Computed values

## bare W(110), C atom (in C5H15N2Si; bonded to 3 H and N; one of 4 alike) of reacted SiMe2(NMe2)2 (split into C5H15N2Si (on W) and CH3 (on W)), coverage 0.88 per nm²
RPBE ΔSCF on r²SCAN+rVV10 geometries results
remark: not checked against measurements; other products may be lower; the hole is probably overscreened in this small cell; a charge-transfer final state, so the main line may lie higher
C 1s CLS (reference: C bonded to 3 H and N in gaseous BDMADMS, adsorbate-free surface WF added): -0.17 eV

## HfO2(001) (monoclinic, aminated, 3.8 bridging NH2 + 3.8 bridging OH per nm²), C atom (in C5HF6O2; bonded to O and 2 C; one of 2 alike) of reacted hexafluoroacetylacetone (enol) (split into C5HF6O2 (on Hf) and H (on O)), adsorbate coverage of 0.95 per nm²
PBEsol ΔSCF on r²SCAN+rVV10 geometries results
remark: not checked against measurements; the surface is metastable, as it has a lower form; other products may be lower; less sure, as electrons probably drifted into a level that the hole pulls down
core-level C 1s binding-energy shift (relative to C bonded to O and 2 C in gaseous Hhfac, a mean over 2 such atoms): -2.54 eV

## a-SiO2 with F coverage of 4.1 nm⁻², C atom (in C8H24MoN4; bonded to 3 H and N; one of 8 alike) of reacted Mo(NMe2)4 (inserted into a surface Si-O bond), adsorbate coverage of 0.69 per nm²
HSE06 ΔSCF on r²SCAN+rVV10 geometries results
remark: not checked against measurements; one small patch, and a learned potential made the glass; the surface is metastable, as it has a lower form; other products may be lower
C 1s binding energy shift with respect to C bonded to 3 H and N in vapour-phase Mo(NMe2)4: -0.01 eV

## bare cubic TaN(100), distorted, C atom (bonded to 3 H and Pt; C-Pt 2.03 Å) of intact adsorbed Pt(MeCp)Me3, coverage 0.65 per nm²
r²SCAN ΔSCF on r²SCAN+rVV10 geometries results
remark: not checked against measurements; the thin slab distorts; the surface is metastable, as it has a lower form; partly dissociated, with a bond stretched by over 18%; the slab is probably too thin, so it may be 0.4 eV off
C 1s binding energy plus the adsorbate-free surface's work function, minus the 1s binding energy of C bonded to 3 H and Pt in gas-phase Pt(MeCp)Me3: -1.40 eV
initial-state part of the C 1s shift (relative to C bonded to 3 H and Pt in gaseous Pt(MeCp)Me3, after adding the adsorbate-free surface's work function): 0.60 eV
final-state (screening) part of the C 1s shift (relative to C bonded to 3 H and Pt in gaseous Pt(MeCp)Me3, after adding the adsorbate-free surface's work function): -2.00 eV

## bare Al(111), C atom (in CO; bonded to O, and to 3 Al of the surface) of the adsorbed product of the step Co(C5H5)(CO)* → Co(C5H5)* + CO* (earlier: CoCp(CO)2 dissociates at its bond to CO), coverage 0.91 per nm²
PBEsol ΔSCF on r²SCAN+rVV10 geometries results
remark: not checked against measurements; the product may have lower forms
C 1s binding energy shift vs. C bound to O and Co in gaseous CpCo(CO)2 (adsorbate-free surface's work function added): -4.06 eV

## Mo(110) slab with a p(2×1) array of O adatoms in threefold-coordinated hollows (½ monolayer), C atom (bonded to N and 2 C; one of 2 alike) of intact adsorbed benzotriazole, adsorbate coverage of 0.89 per nm²
RPBE ΔSCF on r²SCAN+rVV10 geometries results
remark: not checked against measurements
core-level C 1s binding-energy shift (relative to C bonded to N and 2 C in gaseous benzotriazole, a mean over 2 such atoms, after adding the adsorbate-free surface's work function): -0.85 eV

## bare Ir(111), C atom (bonded to H, 2 C and Hf) of intact adsorbed HfCp(NMe2)3, coverage 0.98 per nm²
PBEsol ΔSCF on r²SCAN+rVV10 geometries results
remark: not checked against measurements; partly dissociated, with a bond stretched by over 18%
core-level C 1s binding-energy shift (relative to C bonded to H, 2 C and Hf in gaseous HfCp(NMe2)3, after adding the adsorbate-free surface's work function): -0.59 eV

## β-Si3N4(0001) surface with 6.0 NH2 and 6.0 NH groups per nm², C atom (in a molecule with no bond to the surface; bonded to 3 H and C; one of 2 alike) of intact adsorbed Ru(EtCp)2, adsorbate coverage of 0.67 per nm²
PBEsol ΔSCF on r²SCAN+rVV10 geometries results
remark: not checked against measurements
core-level C 1s binding-energy shift (relative to C bonded to 3 H and C in gaseous Ru(EtCp)2): -1.19 eV